Simulation summary

| formula | space group | system | functional | remark | result |
|---|---|---|---|---|---|
| ordered Zn0.75Hg0.25Se | Cm | - | DFT (PBEsol) | - | atomic volume 24 Å3/atom |
| TiCoNiZn (110) surface | F-43m | d_slab = 8.1 Å | r2SCAN+rVV10 | - | work function φ 4.6 eV |
| Rh4NiZn (010) surface | C2/m | d_slab = 11.8 Å | DFT (LDA) | - | work function φ 4.7 eV |
| ordered Sc0.5Al0.5N (101) surface | P4/nmm | d_slab = 11.5 Å | hybrid DFT (HSE06) | - | electron affinity 2.5 eV |
| Ba2FeBiO6 (110) surface | Fm-3m | d_slab = 11.7 Å | DFT (PBEsol) | not the ground state | calculated electronic band gap 0.2 eV |
| ZnN6 | P1 | Ni-for-Zn substitution (NiZn), substituted fraction x = 1/4 | DFT (LDA) | - | total spin moment per cell 2 Bohr magnetons; largest on-site spin moment 1.369 Bohr magnetons |
| Sc3Co2Si4 (010) surface | C2/m | d_slab = 5.8 Å | DFT (PBEsol) | - | DOS within ~0.2 eV of EF 0.856 states/eV per atom |
| BeNaAgSnSe4 | I-4 | - | DFT (PBEsol) | - | D_calc 4.820 g/cm³; average nearest-neighbour interatomic distance 2.401 Å; cell length a 5.487 Å; c 13.14 Å; average nearest-neighbor distance around Ag (CN = 4) 2.643 Å; average nearest-neighbor distance around Na (CN = 4) 2.752 Å |
| Ta5NbW6 | Immm | - | DFT (LDA) | doubtful: it includes the strain energy of another functional's geometry | ΔEf -0.1 eV atom⁻¹ |
| Nb2C (10-10) surface | P-3m1 | d_slab = 8.1 Å | DFT (LDA) | - | work function φ 3.6 eV |
| AlGa2PAs2 | C2/m | - | SevenNet-l3i5 (machine-learned potential) | - | ΘD (elastic) 286.8 K |
| V2WFe | Fm-3m | - | hybrid DFT (HSE06) | - | calculated electronic band gap 0.0 eV |
| orthorhombic BaTiO3 | - | Au-for-Ti substitution (AuTi), substituted fraction x = 1/6 | LDA+U | doubtful: the moment doesn't fit the electron count, so bands are partly filled on this k-mesh | total spin moment per cell 0.777 Bohr magnetons; largest on-site spin moment 0.275 Bohr magnetons |
| LaAu4AgGa2 | R-3m | - | PET-OMAD-S (machine-learned potential) | without LO-TO splitting | highest optical phonon frequency at Γ 153 cm^-1 |
| Y4BSeS2 | Cmmm | - | DFT (LDA) | doubtful: it includes the strain energy of another functional's geometry | alloy formation enthalpy from the Cmmm parent compounds Y4BSe3 and Y4BS3 -20.52 meV atom⁻¹ |
| BeZnTe2 | Pna21 | - | DFT (r2SCAN) | doubtful | CBM effective mass 0.30 m₀ |